clean (111) facet of Cu, full inhibitor layer of pentanenitrile (bound by BuCN → C5H8N* + ½ H2), in-plane cell area 1.48 nm², areal density of 6.1 molecules/nm² | r2SCAN+rVV10 (remark: the full layer is unfavourable at 200 °C and 100 Pa; this layer may not form) | mean length of the N-Cu bonds to the surface: 2.05 Å | mean Bader charge of a molecule's largest adsorbed fragment: -0.58 e | change in the cell's dipole moment from the uninhibited surface (positive if its positive end points outward): 1.10 e Å